DFT results

r²SCAN+rVV10 run on lanthanum mercury oxide (La3HgO) (Imma) finished: ΔHf = -1.5 eV atom⁻¹
r2SCAN run on calcium gold tin oxide (Ca7AuSn16O32) (Cm) finished: bulk modulus B = 71 GPa
r²SCAN+U run on Ba2MnTiO5 (Ima2) finished: density = 5.75 g/cm^3, energy above the convex hull of competing phases = 44 meV atom⁻¹
the study of a defect in HSE06 (with r²SCAN's lattice and size correction) run on Ga2GeS (I-42d), Sn_Ga finished: EC − ED (HSE06) = 0.03 eV, defect acceptor ionization energy EA − EV calculated with HSE06 = 1.52 eV, deepest defect level from the nearest band edge (HSE06) = 0.03 eV